Simulation summary

| Formula | Symmetry | Functional | Remark | Result |
|---|---|---|---|---|
| Ba2Cr2N5 | R-3m | r²SCAN | the magnetic order is undecided | max. atomic moment 0.27 μB; μ$_{0M}$ 0.05 T; unsigned degree of spin polarisation at E$_{F}$ 23 %; energetic preference for ferromagnetism over the lowest-lying alternative ordering 0.0 meV per magnetic atom |
| tetragonal Co$_{5}$Be$_{2}$P | I4/mmm, #139 | r²SCAN | - | max. atomic moment 2.14 μB; μ$_{0M}$ 0.88 T; unsigned degree of spin polarisation at E$_{F}$ 71 %; energetic preference for ferromagnetism over the lowest-lying alternative ordering 72 meV per magnetic atom |
| monoclinic CaVSi$_{2}$O$_{6}$ | C2/c, #15 | r²SCAN | - | max. atomic moment 2.19 μB; μ$_{0M}$ 0.00 T; energetic preference for ferromagnetism over the lowest-lying alternative ordering -94 meV per magnetic atom |
| monoclinic K$_{2}$CrTe$_{2}$ | C2/m, #12 | r2SCAN+rVV10 | - | max. atomic moment 3.67 μB; μ$_{0M}$ 0.26 T; unsigned degree of spin polarisation at E$_{F}$ 100 %; energetic preference for ferromagnetism over the lowest-lying alternative ordering 7 meV per magnetic atom |
| Cs2Fe2Zn4As5 | I4/mmm | r²SCAN | - | max. atomic moment 2.94 μB; μ$_{0M}$ 0.00 T; unsigned degree of spin polarisation at E$_{F}$ 0.0 %; energetic preference for ferromagnetism over the lowest-lying alternative ordering -373 meV per magnetic atom |
| RuTcI4Cl2 | C2/m | HSE06+D3 | - | max. atomic moment 1.94 μB; μ$_{0M}$ 0.00 T |
| trigonal CaU$_{2}$O$_{6}$ | P-3m1, #164 | r²SCAN | the magnetic order is undecided | max. atomic moment 0.82 μB; μ$_{0M}$ 0.20 T; energetic preference for ferromagnetism over the lowest-lying alternative ordering 0.0 meV per magnetic atom |
| tetragonal BiTh$_{2}$O$_{2}$ | I4/mmm, #139 | HSE | - | max. atomic moment 0.11 μB; μ$_{0M}$ 0.11 T |